Computed values

Task: estimate the r2SCAN result for Ge (Fd-3m) doped with 1.56 at.% substitutional B (6.8×10²⁰ cm⁻³) (periodic array of neutral dopants, at the undoped r2SCAN lattice, no spin-orbit coupling, conduction band edge taken at L) (remark: not checked against measurements).
Answer: EV − EF (undoped host with the same number of holes in jellium) 0.327 eV